Computed values

According to r2SCAN, BaMgZn<sub>2</sub>Al<sub>2</sub> (space group P-3m1) has a lattice constant a of 4.464 Å, a lattice constant c of 7.950 Å, a crystal density of 4.192 g/cm3 and a mean nearest-neighbor separation of 2.807 Å.
According to HSE06, emplectite (CuBiS<sub>2</sub>) has a calculated energy band gap of 1.3 eV. Measurements on it find a band gap of 1.65 eV.
According to r2SCAN, CaBi<sub>2</sub>SnO<sub>6</sub> (space group R3) (ε_[11-20] = +0.5%, uniaxial) (remark: without LO-TO splitting) has a highest optical phonon frequency at Γ of 621 cm^-1.
At the SCAN+rVV10 level, Cd<sub>2</sub>STe (space group Pmn2<sub>1</sub>) shows a V/N of 29 Å³ per atom.
According to LDA, Sn<sub>4</sub>SiGe<sub>3</sub> (space group Pmm2) (+4.5% shear deformation between [001] and [100]) has a density of states within about 0.2 eV of the Fermi energy of 0.127 states/eV per atom, a strain energy of 6.007 meV per atom and a shear stress σ<sub>s</sub> of 1.574 GPa.
At the PBEsol level, Cd2YSbO6 (space group R3) shows a total (electronic + ionic) dielectric constant of 17.
At the r2SCAN-L level, Mg<sub>5</sub>SSe<sub>4</sub> (space group Immm) shows a hole effective mass (harmonic mean over directions) of 0.631 m0.
At the DD-r2SCANH level, Ga2AlP3 (space group I-4m2) (+1% biaxial strain in the (001) plane) shows a calculated E<sub>g</sub> (direct) of 2.424 eV.